According to r2SCAN shifted to the HSE06 gap, LiBrF<sub>4</sub> [C2/c] has an onset of direct absorption at 1 per μm of 6.27 eV, a calculated onset above band gap of 1.38 eV, an onset of direct absorption at 10 per μm of 6.39 eV, a direct absorption at 589 nm of 0.00 per μm and an efficiency of an ideal solar cell 0.5 μm thick by direct absorption of 0.0 %.
At the r2SCAN level, PdAuZnAl [F-43m] shows a calculated band gap of 0.00 eV.
According to r2SCAN, Ba<sub>4</sub>TiIr<sub>2</sub>O<sub>10</sub> [Cmc2<sub>1</sub>] has a mean electron effective mass of 9.70 electron masses.
At the r2SCAN level, BiCuPdS<sub>3</sub> [P2<sub>1</sub>2<sub>1</sub>2<sub>1</sub>] shows a mean Bader basin volume (Bi) of 23.9 Å³, a mean Bader basin volume (Cu) of 13.3 Å³, a mean Bader basin volume (Pd) of 18.1 Å³ and a mean Bader basin volume (S) of 22.4 Å³.
According to r2SCAN, Zr<sub>2</sub>RhPt<sub>3</sub>Si<sub>4</sub> [P-4m2] has a states at Fermi level with spin-orbit coupling of 0.24 per eV per atom and a cohesive energy with spin-orbit coupling of 6.07 eV/atom.
According to r2SCAN+U, Na<sub>2</sub>CaFeO<sub>4</sub> [I-4] has a nearest neighbours (Fe–O) of 1.80 Å, a nearest neighbours (Ca–O) of 2.26 Å and a nearest neighbours (Na–O) of 2.28 Å.
At the r2SCAN level, ScZnAl [Imma] shows a quadrupole coupling size (Zn) of 5.71 MHz, a highest NQR line (Zn) of 1.71 MHz, a field gradient Vzz (Al) of 1.27 ×10²¹ V/m², a field gradient's asymmetry (Al) of 0.13, a quadrupole coupling size (Al) of 4.49 MHz and a highest NQR line (Al) of 1.34 MHz.
According to r2SCAN, MnAu4Zn7 [P-1] has an electrons per atom (filled shells, Mn 3d) of 5.7, a band centre from the Fermi level (filled shells, Mn 3d) of -3.21 eV, an electrons per atom (filled shells, Au 5d) of 9.8, a band centre from the Fermi level (filled shells, Au 5d) of -5.21 eV, an electrons per atom (filled shells, Zn 3d) of 10 and a band centre from the Fermi level (filled shells, Zn 3d) of -7.80 eV.
According to r2SCAN+U, Ba<sub>2</sub>PuO<sub>5</sub>(OH) [P1] has an energy above hull of 50 meV/atom and a density of 6.36 g/cm³.
According to HSE06, Ba<sub>6</sub>BiSb<sub>2</sub>As [P2<sub>1</sub>/c] has a calculated least direct gap of 1.19 eV, a calculated band gap with spin-orbit coupling of 0.92 eV and a calculated least direct gap with spin-orbit coupling of 0.97 eV.
According to r2SCAN, TiNiP [Pnma] (remark: metallic, and in good metals electrons carry most of the heat) has an electronic thermal conductivity by Wiedemann Franz at 300 K of 8.5 W/(m K), a bulk over shear modulus of 1.93, a longitudinal sound speed of 7.48 km/s, a transverse sound speed of 4.14 km/s, a mean sound speed of 4.61 km/s, a Debye temperature of 595 K and a minimum lattice thermal conductivity of 1.6 W/(m K).
At the r2SCAN level, CeZn2Ga2 [I4/mmm] shows an electrons per atom (filled shells, Ce 5d) of 2.5, a band centre from the Fermi level (filled shells, Ce 5d) of -2.27 eV, an electrons per atom (filled shells, Ce 4f) of 1.1, a band centre from the Fermi level (filled shells, Ce 4f) of -0.45 eV, an electrons per atom (filled shells, Zn 3d) of 9.9 and a band centre from the Fermi level (filled shells, Zn 3d) of -7.61 eV.
According to r2SCAN, TiVCu<sub>4</sub>In<sub>2</sub> [P4/mmm] has a mean Bader basin volume (Ti) of 10.8 Å³, a mean Bader basin volume (V) of 12.2 Å³, a mean Bader basin volume (Cu) of 15.0 Å³ and a mean Bader basin volume (In) of 17.9 Å³.
According to r2SCAN, Sc<sub>2</sub>Fe<sub>6</sub>Ge<sub>3</sub> [P-62m] (remark: metallic, and in good metals electrons carry most of the heat) has a bulk over shear modulus of 2.57, a longitudinal sound speed of 5.11 km/s, a transverse sound speed of 2.59 km/s, a mean sound speed of 2.90 km/s, a Debye temperature of 351 K and a minimum lattice thermal conductivity of 0.94 W/(m K).
According to HSE06, FrKBr<sub>2</sub> [R-3m] has a calculated band gap of 5.16 eV.
At the r2SCAN+U level, FeSn(BO<sub>3</sub>)<sub>2</sub> [P-1] shows a log moment slope with log volume of 0.02 and a hydrostatic bulk modulus of 156 GPa.
At the r2SCAN level, TaNb<sub>9</sub> [P4/mmm] shows a plasma frequency of 7.98 eV, a rms Fermi velocity of 5.64 ×10⁵ m/s, a resistivity times mean free path of 4.66 ×10⁻¹⁶ Ω m², a lowest plasma frequency of 7.45 eV, a highest plasma frequency of 8.23 eV and a resistivity times mean free path along best axis of 4.28 ×10⁻¹⁶ Ω m².
At the r2SCAN level, Ti<sub>2</sub>CuIn [P4/mmm] shows an interband ε2 (3 eV) of 13 and an interband ε2 (5 eV) of 13.
At the r2SCAN level, DyY3N4 [Pm-3m] shows a formation energy of -1.97 eV per atom.
At the r2SCAN level, HfCuAu<sub>2</sub> [Pmmn] shows a mean Bader basin volume (Hf) of 12.7 Å³, a mean Bader basin volume (Cu) of 13.0 Å³ and a mean Bader basin volume (Au) of 20.7 Å³.
At the r2SCAN shifted to the HSE06 gap level, CsSr<sub>2</sub>GaO<sub>4</sub> [Cmcm] shows an onset of direct absorption at 1 per μm of 4.28 eV, a calculated onset above band gap of 0.33 eV, an onset of direct absorption at 10 per μm of 5.42 eV, a direct absorption at 589 nm of 0.00 per μm and an efficiency of an ideal solar cell 0.5 μm thick by direct absorption of 0.0 %.
At the r2SCAN level, Ca<sub>2</sub>TaIr<sub>4</sub>Ge<sub>3</sub> [P-4m2] shows an interband ε2 (0.5 eV) of 32, an interband ε2 (0.75 eV) of 28, an interband ε2 (1 eV) of 19, an interband ε2 (1.25 eV) of 19, an interband ε2 (1.5 eV) of 20 and an interband ε2 (2 eV) of 18.
According to r2SCAN, Zr<sub>4</sub>InGeN<sub>2</sub> [P-6m2] has a mean interband ε2 from 800 to 2500 nm of 37.
According to r2SCAN+rVV10, C<sub>14</sub>H<sub>8</sub>N<sub>2</sub>O<sub>4</sub> [Pc] has a hole mass (along a) of 2.7 m_e, a hole mass (normal to the ab plane) of 16 m_e and a hole mass (along b) of 23 m_e.
According to r2SCAN shifted to the HSE06 gap, Ba<sub>2</sub>Pb<sub>2</sub>YCu<sub>3</sub>O<sub>8</sub> [P222<sub>1</sub>] has a refractive index at 589 nm (along a) of 2.73, a refractive index at 589 nm (along b) of 2.47 and a refractive index at 589 nm (along c) of 2.74.
At the r2SCAN+rVV10 level, Y4InSe3 [Cmmm] shows a resistivity times mean free path along worst axis of 27.1 ×10⁻¹⁶ Ω m².
At the r2SCAN shifted to the HSE06 gap level, BaIn<sub>2</sub>O<sub>4</sub> [Fd-3m] shows a refractive index at long wavelengths of 1.95, an electronic permittivity of 3.81, a refractive index at 589 nm of 2.00, a Abbe number of 25, an onset of direct absorption at 1 per μm of 3.61 eV and a calculated onset above band gap of 0.54 eV.
At the r2SCAN level, Ag<sub>4</sub>Zn<sub>8</sub>Al [Pmm2] shows a volume of 15.8 Å³ per atom.
According to r2SCAN + spin-orbit coupling, Hg2Zn2O2(SO4)2·H2O [Pbcm] has a r2SCAN gap with the coupling of 2.66 eV.
According to r2SCAN+U, Ag<sub>2</sub>ZnCoF<sub>6</sub> [P2<sub>1</sub>/c] has an electron mass (at 2° from a) of 0.45 m_e and an electron mass (across that direction) of 0.46 m_e.
At the r2SCAN level, Ag<sub>2</sub>CrS<sub>2</sub>F [P-3m1] shows a bulk modulus of 85 GPa.
At the r2SCAN+rVV10 level, Cs<sub>2</sub>ZnSiS<sub>4</sub> [Fddd] shows a mean electron effective mass of 0.81 electron masses.